Within PBE, the orthorhombic zinc silicon nitride(010) surface (Pna21, no. 33) (9.5 Å thick layer) is found to have an ionization potential of 6.0 eV.